PBE+D3(BJ) run on argutite (GeO2), (100) slab, 13.3 Å slab finished: ionization energy = 8.3 eV
PBE run on Ga6 S2 Se1 Te3, two-dimensional structure (remark: doubtful) finished: ionization energy = 5.6 eV
r2SCAN run on Au1 In1 Sn2 (P-6m2), Zn_{Au}, dopant: Zn, 12.5% finished: a = 4.407 Å, unit-cell edge length c = 12.34 Å, mean dopant–neighbour distance over the 8 closest atoms = 2.890 Å, relative variation of the volume per atom = -0.167 %
LDA run on Hf2 Si1 (I4/mcm) finished: V/N = 18 Å³/atom
PBEsol run on (11-20) As1 Cd1 Ge1 P1 surface (R3m), 8.1 Å slab finished: computed electronic band gap = 0.2 eV
PBEsol run on Al1 Ga1 O6 Sc2 (R3) finished: me* = 0.63 m_e
vdW-DF run on Bi2 Mn1 Se2 Te2 (R3m), two-dimensional structure, 2-layer (remark: doubtful) finished: ionization energy = 4.0 eV
optB88-vdW run on Nb1 S4 W1 (P-6m2), V_{W} (q = 0), 24 atoms/cell finished: mean density of states in a window of roughly ±0.4 eV centred on EF = 0.671 states/eV per atom
PET-OMat-S (machine-learned potential) run on (100) Rh2 Ru5 surface (C2/m), 13.2 Å slab finished: surface energy per unit area = 2.6 J/m²
PET-OMat-S (machine-learned potential) run on B1 Ga1 Sb2 (P3m1) finished: V/N = 24 Å³/atom
HSEsol run on Al2PAs (R3m), (11-20) surface, 7.9 Å film finished: computed minimum vertical band gap = 2.280 eV
rev-vdW-DF2 run on Bi1 Ge1 Sb1 Te4 (C2/m) finished: hole effective mass (harmonic mean over directions) = 0.063 m_e